Task: estimate the r2SCAN result for CsLiCu2Br4 (space group I222).
Answer: orientationally averaged effective hole mass (harmonic average) 1.749 mₑ

Q: What does LDA give for potassium azide (KN₃) (space group R3̄m)?
A: The elastic stiffness coefficient c44 is -2.32 GPa.